First-principles data

## low-density amorphous InGaZnO4 (5.53 g/cm³), O atom (bonded to 2 In, 1 Ga and 1 Zn; 3.30 Å from the defect) at an O vacancy (charge +2; the missing O was bonded to 2 In and 1 Ga; nearest metals In at 2.2 Å, Ga at 2.3 Å, In at 2.4 Å, In at 3.3 Å and Ga at 3.6 Å)
LAK on r²SCAN geometries results
remark: such values missed their lab check; a learned potential made the glass; the sign means little, as η is near 1
¹⁷O C_Q: -2.79 MHz

## indium gallium oxide (amorphous, 3 In per 1 Ga), O atom (bonded to 3 In; 3.07 Å from the defect) (the lower in coupling of 2 such) at interstitial H (charge -1; as H on metal; nearest metals In at 1.9 Å, In at 2.0 Å, Ga at 3.0 Å, In at 3.1 Å and In at 3.4 Å)
r2SCAN results
remark: such values missed their lab check; a learned potential made the glass; usually not the lowest form at this charge; includes a lasting rearrangement of the glass
¹⁷O C_Q: 4.77 MHz
electric field gradient asymmetry parameter: 0.29